Calculated properties

- tetragonal ZrMoN (space group P4/nmm), (101) facet, 11.8 Å film: r2SCAN meta-GGA vacuum work function 4.06 eV